Calculated properties

Calculations on Ta5HfC3Si3 in No. 8 (-3% biaxial strain parallel to (001)) with PET-MAD-S 1.6 (machine-learned potential) yield an atomic volume of 13.6 Å³ per atom.
Calculations on SnSiSSe3 in P3m1 with PBE+D3(BJ) yield an atomic volume of 22.4 Å³ per atom.
With PBEsol, we obtain for Sr2HfNbO6 in No. 123 (under an applied pressure of 9 GPa) an atomic volume of 12.8 Å³ per atom.
With r2SCAN+rVV10, we obtain for MnFe6Co in No. 123 (ordered, space group P4/mmm, 0% unlike pairs) (remark: doubtful) an atomic volume of 11.8 Å³ per atom.
With PET-MAD-S 1.6 (machine-learned potential), we obtain for CaCd4La in No. 216 an atomic volume of 25.3 Å³ per atom.
With GFN1-xTB (tight binding), we obtain for SnGe2Si2 in R3m (at 1 GPa) an atomic volume of 24.6 Å³ per atom.
With r2SCAN, we obtain for K3NaCrCl6 in No. 166 an atomic volume of 28.8 Å³ per atom.
With PET-OMat-S+D3(BJ) (machine-learned potential), we obtain for HfSSe in No. 160 (+1.2% [1-100] uniaxial strain) an atomic volume of 22.7 Å³ per atom.